Compound, System, Functional, Mean Z* of Sc [e], Mean Z* of Zr [e], Mean Z* of O [e]
P21/c monoclinic phase of ZrO2 with Sc dopants at 6.25% of cation sites and charge-neutralizing O vacancies at 1.56% of sites, "clamped to the polar phase's (111) plane at +2% biaxial strain, in its own lowest orientation, one quasi-random Zr30Sc2O63 cell", r2SCAN+rVV10, 3.92, 5.29, -2.64